Task: estimate the rev-vdW-DF2 result for monoclinic Ga<sub>8</sub>PdGe<sub>3</sub>Br<sub>32</sub> in C2/m.
Answer: volume 32.3 Å^3/atom

Task: estimate the DFT-r2SCAN result for orthorhombic Y<sub>11</sub>Ni<sub>4</sub>Zn<sub>9</sub> intermetallic in Cmmm.
Answer: volume 20.9 Å^3/atom

Q: What does DFT-r2SCAN give for tetragonal iron indium silicide Fe<sub>14</sub>InSi in P4/mmm?
A: The volume is 12.4 Å^3/atom.

Task: estimate the DFT-r2SCAN result for tetragonal TaNi<sub>3</sub>Ir<sub>4</sub> intermetallic in I4/mmm.
Answer: volume 13.3 Å^3/atom

Task: estimate the DFT-r2SCAN result for AgBi15V16O64 in I-4m2 (no spin).
Answer: volume 14.2 Å^3/atom

Q: What does DFT-r2SCAN give for monoclinic barium phosphide BaP<sub>2</sub> in P2<sub>1</sub>/c?
A: The volume is 27.2 Å^3/atom.

Q: What does r2SCANh give for rhombohedral In<sub>24</sub>Sc<sub>7</sub>SbS<sub>48</sub> in R3?
A: The volume is 22.0 Å^3/atom.

Task: estimate the DFT-HSE06 result for Ba16Hf3Ti12GeO48 in I4mm.
Answer: volume 13.1 Å^3/atom